crystal, theory, remark, share of the lowest empty state on Sn [%], share of the lowest empty state on Zn [%], share of the lowest empty state on O [%]
a-Sn-Zn-O with an Sn:Zn atomic ratio of 1:1, HSE06 hybrid DFT, a learned potential made the glass; not checked against measurements, 29, 19, 53